We ran HSE06 + one-dimensional multiphonon theory on a Zr_Al center in alpha-alumina (R-3c) (M_tot = 1 μ_B at q = 0, M_tot = 2 μ_B at q = -1) (remark: depends on where the coupling is taken; such values missed their lab check badly, and real capture can be far faster) and found that its direct multiphonon capture cross-section at 300 K (electron capture at charge 0) is 2.3e-16 cm², its direct multiphonon capture cross-section at 150 K (electron capture at charge 0) is 3.3e-16 cm², its direct multiphonon capture cross-section at 450 K (electron capture at charge 0) is 1.9e-16 cm², its direct multiphonon capture coefficient at 300 K (electron capture at charge 0) is 4.4e-09 cm³/s and its activation energy of the capture cross-section near 300 K (electron capture at charge 0) is -0.01 eV.
We ran HISS + one-dimensional multiphonon theory with HSE06 coupling on a P_O center in beta-gallium oxide (O site type: 3 × Ga at mean 1.91 Å, spin polarization 1 μB at q = 0 and 0 μB at q = -1) (remark: one charge is never the lowest (negative U); depends on where the coupling is taken; such values missed their lab check badly, and real capture can be far faster) and found that its direct multiphonon capture cross-section at 300 K (electron capture at charge 0) is 2.7e-16 cm².
When V_Si–N_C in 4H-silicon carbide (hk pair with h on the C sublattice and k on the Si sublattice, net magnetic moment 2 μB when the charge is -1 and 1 μB when it is -2) is calculated with DD-r2SCAN + one-dimensional multiphonon theory with HSE06 coupling (remark: from an extrapolated curve; such values missed their lab check badly, and real capture can be far faster), the direct multiphonon capture cross-section at 300 K (electron capture at charge -1) is 3.3e-21 cm².
When Pt on Zr's site in monoclinic ZrO2 (P21/c) (net spin 0 μB at charge -2 and 1 μB at charge -3) is calculated with HISS + one-dimensional multiphonon theory with HSE06 coupling (remark: one charge is never the lowest (negative U); other routes probably dominate; such values missed their lab check badly, and real capture can be far faster), the direct multiphonon capture cross-section at 300 K (electron capture at charge -2) is 6.9e-24 cm².
We ran DD-r2SCAN + one-dimensional multiphonon theory with HSE06 coupling on a V_Ga center in gallium phosphide (GaP) (M_tot = 3 μ_B at q = 0, M_tot = 2 μ_B at q = -1) (remark: the spin is unsure; from an extrapolated curve; other routes probably dominate; such values missed their lab check badly, and real capture can be far faster) and found that its direct multiphonon capture cross-section at 300 K (hole capture at charge -1) is 1.6e-15 cm².
We ran r2SCAN + one-dimensional multiphonon theory with HSE06 coupling on a B_i center in cubic boron nitride (M_tot = 0 μ_B at q = +3, M_tot = 1 μ_B at q = +2) (remark: one charge is never the lowest (negative U); one vibration describes it poorly; from an extrapolated curve; near or past the s-wave limit, so it only shows fast capture; such values missed their lab check badly, and real capture can be far faster) and found that its direct multiphonon capture cross-section at 300 K (electron capture at charge +3) is 5.4e-13 cm².
We ran r2SCAN + one-dimensional multiphonon theory with HSE06 coupling on H_i–S_O in monoclinic hafnium oxide (P21/c) (O site type: 3 × Hf at mean 2.08 Å, spin polarization 0 μB at q = +3 and 1 μB at q = +2) (remark: it has rearranged away from the named sites; one charge is never the lowest (negative U); the host also self-traps holes; other routes probably dominate; the repulsion is overstated; such values missed their lab check badly, and real capture can be far faster) and found that its direct multiphonon capture cross-section at 300 K (hole capture at charge +2) is 3.2e-23 cm².
We ran r2SCAN + one-dimensional multiphonon theory with HSE06 coupling on F_N–Be_Ga in gallium nitride (GaN) (M_tot = 1 μ_B at q = 0, M_tot = 0 μ_B at q = -1) (remark: one charge is never the lowest (negative U); such values missed their lab check badly, and real capture can be far faster) and found that its direct multiphonon capture cross-section at 300 K (electron capture at charge 0) is 6.3e-16 cm².
We ran HISS + one-dimensional multiphonon theory with HSE06 coupling on a Ta_Ti center in rutile titanium dioxide (M_tot = 0 μ_B at q = +1, M_tot = 1 μ_B at q = 0) (remark: the carrier changes its orbital on the way; depends on the cell's size; from an extrapolated curve; other routes probably dominate; such values missed their lab check badly, and real capture can be far faster) and found that its direct multiphonon capture cross-section at 300 K (electron capture at charge +1) is 1.8e-15 cm².
When a Ni_La center in A-lanthanum oxide (M_tot = 4 μ_B at q = +1, M_tot = 3 μ_B at q = 0) is calculated with HISS + one-dimensional multiphonon theory with HSE06 coupling (remark: the same atoms are lower as another defect; the host also self-traps holes; from an extrapolated curve; such values missed their lab check badly, and real capture can be far faster), the direct multiphonon capture cross-section at 300 K (hole capture at charge 0) is 1e-14 cm².
We ran r2SCAN + one-dimensional multiphonon theory with HSE06 coupling on Sb_Si–Bi_Si in silicon (Si) (M_tot = 1 μ_B at q = +1, M_tot = 0 μ_B at q = 0) (remark: it has rearranged away from the named sites; the pair isn't bound at some charges; one vibration describes it poorly; from an extrapolated curve; such values missed their lab check badly, and real capture can be far faster) and found that its direct multiphonon capture cross-section at 300 K (hole capture at charge 0) is 1.3e-16 cm².
We ran HSE06 + one-dimensional multiphonon theory on H_i–Ta_Hf in HZO (HfZrO4) (Pc) (M_tot = 0 μ_B at q = -2, M_tot = 1 μ_B at q = -3) (remark: such values missed their lab check badly, and real capture can be far faster) and found that its direct multiphonon capture cross-section at 300 K (electron capture at charge -2) is 7.2e-19 cm², its direct multiphonon capture cross-section at 150 K (electron capture at charge -2) is 6.9e-20 cm², its direct multiphonon capture cross-section at 450 K (electron capture at charge -2) is 2.1e-18 cm², its direct multiphonon capture coefficient at 300 K (electron capture at charge -2) is 6.2e-12 cm³/s and its activation energy of the capture cross-section near 300 K (electron capture at charge -2) is 0.07 eV.
When H_i–V_In in IGZO (InGaZnO4) (P2/m) (cations ordered, In site, first shell of 6 O with mean distance 2.19 Å, m_tot = 1 μB at q = +1 and 0 μB at q = 0) is calculated with DD-r2SCAN + one-dimensional multiphonon theory with HSE06 coupling (remark: one charge is never the lowest (negative U); such values missed their lab check badly, and real capture can be far faster), the direct multiphonon capture cross-section at 300 K (electron capture at charge +1) is 1.8e-14 cm².
We ran HISS + one-dimensional multiphonon theory with HSE06 coupling on V_Zn–Cu_Zn in zinc oxide (ZnO) (total spin moment of 2 μB in the -1 charge state and 1 μB in the -2 charge state, with a metastable structure in the -1 charge state) (remark: from an extrapolated curve; such values missed their lab check badly, and real capture can be far faster) and found that its direct multiphonon capture cross-section at 300 K (hole capture at charge -2) is 4e-15 cm².
We ran DD-r2SCAN + one-dimensional multiphonon theory with HSE06 coupling on a N_i center in bixbyite indium oxide (M_tot = 2 μ_B at q = +1, M_tot = 1 μ_B at q = 0) (remark: other routes probably dominate; such values missed their lab check badly, and real capture can be far faster) and found that its direct multiphonon capture cross-section at 300 K (electron capture at charge +1) is 1.7e-17 cm².
We ran r2SCAN + one-dimensional multiphonon theory with HSE06 coupling on V_N–C_Si in β-silicon nitride (P63/m) (N site surrounded by 3 Si atoms averaging 1.74 Å away, m_tot(q = -1) = 0 μB, m_tot(q = -2) = 1 μB, q = -1 not in its ground-state configuration) (remark: depends on where the coupling is taken; such values missed their lab check badly, and real capture can be far faster) and found that its direct multiphonon capture cross-section at 300 K (electron capture at charge -1) is 3e-20 cm².
When O_i–Zr_Si in alpha-quartz silica (M_tot = 0 μ_B at q = 0, M_tot = 1 μ_B at q = -1) is calculated with HISS + one-dimensional multiphonon theory with HSE06 coupling (remark: a lower electronic state was found; the carrier changes its orbital on the way; one vibration describes it poorly; other routes probably dominate; such values missed their lab check badly, and real capture can be far faster), the direct multiphonon capture cross-section at 300 K (hole capture at charge -1) is 4.3e-16 cm².
We ran r2SCAN + one-dimensional multiphonon theory with HSE06 coupling on an In_P center in indium phosphide (InP) (M_tot = 3 μ_B at q = +1, M_tot = 2 μ_B at q = 0) (remark: such values missed their lab check badly, and real capture can be far faster) and found that its direct multiphonon capture cross-section at 300 K (hole capture at charge 0) is 2.5e-15 cm².
When In_Ge–Al_Ge in germanium (Ge) (M_tot = 0 μ_B at q = 0, M_tot = 1 μ_B at q = -1) is calculated with DD-r2SCAN + one-dimensional multiphonon theory with HSE06 coupling (remark: the pair isn't bound at some charges; from an extrapolated curve; other routes probably dominate; such values missed their lab check badly, and real capture can be far faster), the direct multiphonon capture cross-section at 300 K (electron capture at charge 0) is 4.7e-21 cm².
We ran HSE06 + one-dimensional multiphonon theory on an Al_Si center in zirconium silicate (ZrSiO4) (I41/amd) (M_tot = 2 μ_B at q = +1, M_tot = 1 μ_B at q = 0) (remark: the same atoms are lower as another defect; from an extrapolated curve; such values missed their lab check badly, and real capture can be far faster) and found that its direct multiphonon capture cross-section at 300 K (hole capture at charge 0) is 5.4e-17 cm², its direct multiphonon capture cross-section at 150 K (hole capture at charge 0) is 6.7e-18 cm², its direct multiphonon capture cross-section at 450 K (hole capture at charge 0) is 1.6e-16 cm², its direct multiphonon capture coefficient at 300 K (hole capture at charge 0) is 3.2e-10 cm³/s and its activation energy of the capture cross-section near 300 K (hole capture at charge 0) is 0.08 eV.
We ran HISS + one-dimensional multiphonon theory with HSE06 coupling on interstitial As in zinc-blende GaAs (F-43m) (net spin 0 μB at charge +1 and 1 μB at charge 0, in a metastable form at charge 0) (remark: one vibration describes it poorly; other routes probably dominate; such values missed their lab check badly, and real capture can be far faster) and found that its direct multiphonon capture cross-section at 300 K (electron capture at charge +1) is 3.1e-15 cm².
When V_N–Ca_Al in aluminum nitride (AlN) (M_tot = 0 μ_B at q = 0, M_tot = 1 μ_B at q = -1) is calculated with HISS + one-dimensional multiphonon theory with HSE06 coupling (remark: from an extrapolated curve; such values missed their lab check badly, and real capture can be far faster), the direct multiphonon capture cross-section at 300 K (electron capture at charge 0) is 7.4e-17 cm².
We ran HISS + one-dimensional multiphonon theory with HSE06 coupling on a V_Ga center in gallium antimonide (GaSb) (M_tot = 1 μ_B at q = -2, M_tot = 0 μ_B at q = -3) (remark: other routes probably dominate; such values missed their lab check badly, and real capture can be far faster) and found that its direct multiphonon capture cross-section at 300 K (electron capture at charge -2) is 2.2e-19 cm².
When a Cu_Al center in rhombohedral lanthanum aluminate (M_tot = 2 μ_B at q = 0, M_tot = 1 μ_B at q = -1) is calculated with DD-r2SCAN + one-dimensional multiphonon theory with HSE06 coupling (remark: other routes probably dominate; such values missed their lab check badly, and real capture can be far faster), the direct multiphonon capture cross-section at 300 K (hole capture at charge -1) is 1.5e-19 cm².
When a Ti_Al center in aluminum arsenide (AlAs) (M_tot = 1 μ_B at q = 0, M_tot = 2 μ_B at q = -1) is calculated with HISS + one-dimensional multiphonon theory with HSE06 coupling (remark: other routes probably dominate; such values missed their lab check badly, and real capture can be far faster), the direct multiphonon capture cross-section at 300 K (electron capture at charge 0) is 1.5e-24 cm².
When Y on Ge's site in rutile GeO2 (P42/mnm) (net spin 2 μB at charge +1 and 1 μB at charge 0) is calculated with HSE06 + one-dimensional multiphonon theory (remark: the carrier changes its orbital on the way; from an extrapolated curve; such values missed their lab check badly, and real capture can be far faster), the direct multiphonon capture cross-section at 300 K (hole capture at charge 0) is 7.9e-18 cm², the direct multiphonon capture cross-section at 150 K (hole capture at charge 0) is 1.4e-19 cm², the direct multiphonon capture cross-section at 450 K (hole capture at charge 0) is 5.3e-17 cm², the direct multiphonon capture coefficient at 300 K (hole capture at charge 0) is 8.2e-11 cm³/s and the activation energy of the capture cross-section near 300 K (hole capture at charge 0) is 0.14 eV.
When C on O's site in MgO (Fm-3m) (net spin 1 μB at charge +3 and 2 μB at charge +2, in a metastable form at charge +2) is calculated with r2SCAN + one-dimensional multiphonon theory with HSE06 coupling (remark: it has rearranged away from the named sites; one charge is never the lowest (negative U); a lower electronic state was found; from an extrapolated curve; such values missed their lab check badly, and real capture can be far faster), the direct multiphonon capture cross-section at 300 K (electron capture at charge +3) is 2.2e-14 cm².
We ran DD-r2SCAN + one-dimensional multiphonon theory with HSE06 coupling on a vanadium substitutional on silicon in sinoite (disilicon dinitride oxide) (M_tot = 2 μ_B at q = -1, M_tot = 3 μ_B at q = -2) (remark: such values missed their lab check badly, and real capture can be far faster) and found that its direct multiphonon capture cross-section at 300 K (electron capture at charge -1) is 2e-19 cm².
We ran HSE06 + one-dimensional multiphonon theory on a Si_Hf center in zircon-type hafnium silicate (M_tot = 1 μ_B at q = +1, M_tot = 0 μ_B at q = 0) (remark: the same atoms are lower as another defect; such values missed their lab check badly, and real capture can be far faster) and found that its direct multiphonon capture cross-section at 300 K (hole capture at charge 0) is 1.9e-15 cm², its direct multiphonon capture cross-section at 150 K (hole capture at charge 0) is 2.8e-15 cm², its direct multiphonon capture cross-section at 450 K (hole capture at charge 0) is 1.4e-15 cm², its direct multiphonon capture coefficient at 300 K (hole capture at charge 0) is 1.2e-08 cm³/s and its activation energy of the capture cross-section near 300 K (hole capture at charge 0) is -0.02 eV.